{"formula": "In7P4As3", "sg": "No. 160", "case": "R3m-type order, 29% pairs of dissimilar atoms", "xc": "SevenNet-l3i5 (machine-learned potential)", "polycrystalline shear modulus in the Voigt-Reuss-Hill approximation [GPa]": 27.50, "polycrystalline Young's modulus (Hill) [GPa]": 70.36, "C11 [GPa]": 91.94, "C12 [GPa]": 35.20, "C13 [GPa]": 30.78, "C33 [GPa]": 100.8}
{"formula": "Sc3C", "sg": "No. 167", "xc": "SevenNet-l3i5 (machine-learned potential)", "polycrystalline shear modulus in the Voigt-Reuss-Hill approximation [GPa]": 35.37, "polycrystalline Young's modulus (Hill) [GPa]": 92.57, "C11 [GPa]": 122.3, "C12 [GPa]": 45.95, "C13 [GPa]": 60.84, "C33 [GPa]": 155.3}
{"formula": "PtNi2Cu3", "sg": "No. 38", "xc": "PET-OMat-S (machine-learned potential)", "polycrystalline shear modulus in the Voigt-Reuss-Hill approximation [GPa]": 65.14, "polycrystalline Young's modulus (Hill) [GPa]": 174.1, "isotropic Poisson ratio (VRH)": 0.337, "polycrystalline P-wave velocity [km/s]": 4.809, "transverse sound velocity v_t of the polycrystalline aggregate [km/s]": 2.387, "Debye temperature from elastic constants [K]": 346.6}
{"formula": "TiTa2Mo", "sg": "No. 131", "xc": "PET-MAD-S 1.6 (machine-learned potential)", "polycrystalline shear modulus in the Voigt-Reuss-Hill approximation [GPa]": 49.26, "polycrystalline Young's modulus (Hill) [GPa]": 132.8, "highest Γ-point phonon frequency of the simulation cell [cm⁻¹]": 242.8, "energy per atom referenced to the Fm-3m atomic arrangement [meV atom⁻¹]": 8.113, "isotropic Poisson ratio (VRH)": 0.347, "polycrystalline P-wave velocity [km/s]": 4.161}
{"formula": "TaRhCo4", "sg": "F-43m", "xc": "MACE-MPA-0 (machine-learned potential)", "polycrystalline shear modulus in the Voigt-Reuss-Hill approximation [GPa]": 95.66, "polycrystalline Young's modulus (Hill) [GPa]": 253.3, "C11 [GPa]": 364.4, "C12 [GPa]": 178.1, "C44 [GPa]": 97.36, "isotropic Poisson ratio (VRH)": 0.324}
{"formula": "V4Fe2NiPtSn4", "sg": "No. 82", "case": "with the lattice vectors of Nb4Fe2NiPtSn4", "xc": "PBEsol", "polycrystalline shear modulus in the Voigt-Reuss-Hill approximation [GPa]": 30.68, "polycrystalline Young's modulus (Hill) [GPa]": 84.20, "C11 [GPa]": 185.2, "C12 [GPa]": 73.37, "C13 [GPa]": 71.22}
{"formula": "FeCoNi5", "sg": "No. 44", "xc": "SevenNet-0 (machine-learned potential)", "polycrystalline shear modulus in the Voigt-Reuss-Hill approximation [GPa]": 60.38, "polycrystalline Young's modulus (Hill) [GPa]": 162.7, "isotropic Poisson ratio (VRH)": 0.348, "polycrystalline P-wave velocity [km/s]": 5.404, "transverse sound velocity v_t of the polycrystalline aggregate [km/s]": 2.611, "Debye temperature from elastic constants [K]": 393.6}
{"formula": "InSbS2", "sg": "No. 123", "xc": "PBEsol", "remark": "doubtful: the k-mesh, or the interpolation on it, may be too coarse", "polycrystalline shear modulus in the Voigt-Reuss-Hill approximation [GPa]": 18.17, "polycrystalline Young's modulus (Hill) [GPa]": 49.98, "C11 [GPa]": 84.69, "C13 [GPa]": 43.83, "C33 [GPa]": 140.5}
{"formula": "TiPdSi", "sg": "Pnma", "xc": "MACE-MPA-0 (machine-learned potential)", "polycrystalline shear modulus in the Voigt-Reuss-Hill approximation [GPa]": 77.99, "polycrystalline Young's modulus (Hill) [GPa]": 201.6, "isotropic Poisson ratio (VRH)": 0.292, "polycrystalline P-wave velocity [km/s]": 6.260, "transverse sound velocity v_t of the polycrystalline aggregate [km/s]": 3.391, "Debye temperature from elastic constants [K]": 458.0}
{"formula": "LiBC4N4", "sg": "No. 215", "xc": "WC", "polycrystalline shear modulus in the Voigt-Reuss-Hill approximation [GPa]": 5.40, "polycrystalline Young's modulus (Hill) [GPa]": 15.25, "C11 [GPa]": 32.71, "C12 [GPa]": 27.42, "C44 [GPa]": 8.67}
{"formula": "Co2Ir3NiAl6", "sg": "No. 6", "xc": "PET-OMat-S (machine-learned potential)", "polycrystalline shear modulus in the Voigt-Reuss-Hill approximation [GPa]": 82.77, "polycrystalline Young's modulus (Hill) [GPa]": 217.3, "isotropic Poisson ratio (VRH)": 0.313, "polycrystalline P-wave velocity [km/s]": 5.549, "transverse sound velocity v_t of the polycrystalline aggregate [km/s]": 2.895, "Debye temperature from elastic constants [K]": 412.0}
{"formula": "ordered Cd0.25Zn0.75S0.75Se0.25", "sg": "No. 8", "case": "with the lattice vectors of MgZn3S3Se", "xc": "r2SCAN", "polycrystalline shear modulus in the Voigt-Reuss-Hill approximation [GPa]": 26.95, "polycrystalline Young's modulus (Hill) [GPa]": 72.54, "isotropic Poisson ratio (VRH)": 0.346, "polycrystalline P-wave velocity [km/s]": 4.894, "transverse sound velocity v_t of the polycrystalline aggregate [km/s]": 2.376}
{"formula": "Ca2Pd2Zn", "sg": "No. 71", "xc": "MACE-MPA-0 (machine-learned potential)", "polycrystalline shear modulus in the Voigt-Reuss-Hill approximation [GPa]": 26.32, "polycrystalline Young's modulus (Hill) [GPa]": 68.39, "isotropic Poisson ratio (VRH)": 0.299, "polycrystalline P-wave velocity [km/s]": 4.108, "transverse sound velocity v_t of the polycrystalline aggregate [km/s]": 2.198, "Debye temperature from elastic constants [K]": 261.4}
{"formula": "CoNi2", "sg": "No. 63", "xc": "EAM (force field)", "polycrystalline shear modulus in the Voigt-Reuss-Hill approximation [GPa]": 77.66, "polycrystalline Young's modulus (Hill) [GPa]": 203.6, "isotropic Poisson ratio (VRH)": 0.311, "polycrystalline P-wave velocity [km/s]": 5.644, "transverse sound velocity v_t of the polycrystalline aggregate [km/s]": 2.956, "Debye temperature from elastic constants [K]": 442.9}
{"formula": "Fe2Pt2Ni5", "sg": "No. 12", "xc": "MACE-MPA-0 (machine-learned potential)", "polycrystalline shear modulus in the Voigt-Reuss-Hill approximation [GPa]": 79.95, "polycrystalline Young's modulus (Hill) [GPa]": 211.6, "isotropic Poisson ratio (VRH)": 0.323, "polycrystalline P-wave velocity [km/s]": 5.083, "transverse sound velocity v_t of the polycrystalline aggregate [km/s]": 2.599, "Debye temperature from elastic constants [K]": 374.5}
{"formula": "Sr2Ca2Sb2S", "sg": "No. 139", "xc": "PET-OMAD-S (machine-learned potential)", "polycrystalline shear modulus in the Voigt-Reuss-Hill approximation [GPa]": 25.58, "polycrystalline Young's modulus (Hill) [GPa]": 63.14, "C11 [GPa]": 94.86, "C12 [GPa]": 11.26, "C13 [GPa]": 13.85, "C33 [GPa]": 88.54}
{"formula": "BaAl2Fe2O7", "sg": "No. 176", "case": "P = 4.5 GPa", "xc": "PBEsol", "polycrystalline shear modulus in the Voigt-Reuss-Hill approximation [GPa]": 65.93, "polycrystalline Young's modulus (Hill) [GPa]": 174.2, "C11 [GPa]": 242.4, "C12 [GPa]": 130.4, "C13 [GPa]": 104.7, "C33 [GPa]": 300.2}
{"formula": "Y2TiCu6", "sg": "No. 191", "xc": "PET-OMat-S (machine-learned potential)", "polycrystalline shear modulus in the Voigt-Reuss-Hill approximation [GPa]": 21.16, "polycrystalline Young's modulus (Hill) [GPa]": 58.58, "C11 [GPa]": 147.5, "C12 [GPa]": 108.3, "C13 [GPa]": 58.72, "C33 [GPa]": 83.36}
{"formula": "Rb2FeSe2", "sg": "Ibam", "xc": "PBEsol", "polycrystalline shear modulus in the Voigt-Reuss-Hill approximation [GPa]": 9.48, "polycrystalline Young's modulus (Hill) [GPa]": 24.91, "max. atomic spin moment m_s [Bohr magnetons]": 3.236, "isotropic Poisson ratio (VRH)": 0.314, "polycrystalline P-wave velocity [km/s]": 2.894, "transverse sound velocity v_t of the polycrystalline aggregate [km/s]": 1.508}
{"formula": "Hf3CN2", "sg": "No. 12", "case": "C2/m-type order, 50% pairs of dissimilar atoms", "xc": "PET-OMat-S (machine-learned potential)", "polycrystalline shear modulus in the Voigt-Reuss-Hill approximation [GPa]": 159.1, "polycrystalline Young's modulus (Hill) [GPa]": 393.4, "isotropic Poisson ratio (VRH)": 0.236, "polycrystalline P-wave velocity [km/s]": 5.882, "transverse sound velocity v_t of the polycrystalline aggregate [km/s]": 3.458, "Debye temperature from elastic constants [K]": 498.9}
{"formula": "ordered ScAs0.5Sb0.5", "sg": "No. 194", "xc": "MACE-MPA-0 (machine-learned potential)", "polycrystalline shear modulus in the Voigt-Reuss-Hill approximation [GPa]": 47.06, "polycrystalline Young's modulus (Hill) [GPa]": 116.0, "C11 [GPa]": 116.9, "C12 [GPa]": 35.04, "C13 [GPa]": 54.92, "C33 [GPa]": 130.7}
{"formula": "Co2PtAl4", "sg": "No. 44", "xc": "EAM (force field)", "remark": "doubtful: it relaxed to a cell whose proportions differ from the given one's by over 8%", "polycrystalline shear modulus in the Voigt-Reuss-Hill approximation [GPa]": 48.67, "polycrystalline Young's modulus (Hill) [GPa]": 128.8, "isotropic Poisson ratio (VRH)": 0.323, "polycrystalline P-wave velocity [km/s]": 5.182, "transverse sound velocity v_t of the polycrystalline aggregate [km/s]": 2.651, "Debye temperature from elastic constants [K]": 363.3}
{"formula": "ordered In0.5Ga0.5Te", "sg": "No. 140", "xc": "PBEsol", "polycrystalline shear modulus in the Voigt-Reuss-Hill approximation [GPa]": 18.36, "polycrystalline Young's modulus (Hill) [GPa]": 45.40, "C11 [GPa]": 43.69, "C12 [GPa]": 13.15, "C13 [GPa]": 21.23, "C33 [GPa]": 71.07}
{"formula": "RhAuCu4", "sg": "Pmmm", "xc": "PET-OMAD-S (machine-learned potential)", "polycrystalline shear modulus in the Voigt-Reuss-Hill approximation [GPa]": 46.58, "polycrystalline Young's modulus (Hill) [GPa]": 128.2, "isotropic Poisson ratio (VRH)": 0.376, "polycrystalline P-wave velocity [km/s]": 4.407, "transverse sound velocity v_t of the polycrystalline aggregate [km/s]": 1.965, "Debye temperature from elastic constants [K]": 282.9}